DFT results

Compound	Symmetry	System	Method	Remark	Result
cubic N$_2$O$_4$	Im$\bar{3}$, cubic	-	r²SCAN+rVV10	-	ΔE$_f$ -0.19 eV/atom
hexagonal HfPdGa intermetallic	P$\bar{6}$2m, hexagonal	(11$\bar{2}$1)-oriented surface	the study of adsorption in HSE06 (starting from r²SCAN's structures)	-	energy of hydrogen adsorption with the Heyd–Scuseria–Ernzerhof (HSE06) functional -0.984 eV
rhombohedral holmium tin iodide (Ho$_2$SnI$_2$)	R$\bar{3}$m, rhombohedral	-	r²SCAN+rVV10	-	volume per atom 34.3 Å^3/atom
monoclinic tantalum sulfide (Ta$_7$S$_{12}$)	C2/m, monoclinic	-	r²SCAN+rVV10	the magnetic order is undecided	max. atomic moment 0.43 μ_B; magnetization 0.02 T; abs(P(E$_F$)) 37 %; energy advantage of parallel spin alignment over the best alternative arrangement 0.0 meV per magnetic atom
monoclinic Tl$_3$PbBi intermetallic	C2/m, monoclinic	(311)-oriented surface	r²SCAN+rVV10	-	E$_{vac}$ − E$_F$ 3.92 eV
tetragonal cesium cadmium tin telluride (Cs$_2$CdSnTe$_4$)	I$\bar{4}$2m, tetragonal	-	r²SCAN+rVV10	-	computed energy band gap 1.15 eV
rhombohedral yttrium zirconium nitride (YZr$_4$N$_5$)	R$\bar{3}$m, rhombohedral	-	r²SCAN	-	ΔE$_f$ -1.95 eV/atom
orthorhombic calcium tin oxide (CaSnO$_3$)	Pnma, orthorhombic	-	r²SCAN	-	donor level depth E$_C$ − E$_D$ (hydrogenic model) 30.7 meV; effective Bohr radius of a hydrogenic donor 14.6 Å; static dielectric constant for point-charge screening 15.9
Tl2HfBr6	R-3	-	G₀W₀@r²SCAN	-	one-shot GW band gap 5.10 eV
rhombohedral Ca$_2$PI	R$\bar{3}$m, rhombohedral	(0001)-oriented surface	r²SCAN+rVV10	-	surface energy γ 0.47 J/m^2
cubic nickel cadmium nitride (Ni$_3$CdN)	Pm$\bar{3}$m, cubic	-	DFT-LDA	-	shear modulus 83 GPa; Young's modulus (Y) 223 GPa
tetragonal iron iridium oxide (FeIrO$_4$)	I4$_1$md, tetragonal	-	r²SCAN	-	net spin moment 0.00 Bohr magnetons per atom
hexagonal GaSbO$_2$	P6$_3$/mmc, hexagonal	-	r²SCAN	-	ΔE$_f$ -1.40 eV/atom
triclinic sodium molybdenum oxide (Na$_2$Mo$_2$O$_7$)	P$\bar{1}$, triclinic	-	HSE	-	computed E$_g$^dir 4.68 eV
hexagonal Ga$_4$TeSe$_3$	P6$_3$mc, hexagonal	-	r²SCAN	-	bulk modulus K 21 GPa
rhombohedral CuSiPSe	R3m, rhombohedral	(11$\bar{2}$0)-oriented surface, sites: 1	RPA, on RPBE's structures	-	adsorption energy of CO in the random phase approximation -0.35 eV